Calculated properties

Compound & Space group & Case & Method & Calculated electronic band gap [eV] \\
\hline
GaAlS$_2$Se & Cm & +0.5% biaxial strain in the (100) plane & SG4 & 1.8 \\
NiBi$_2$ & C2/m & at 1 GPa & HSEsol & 0.0 \\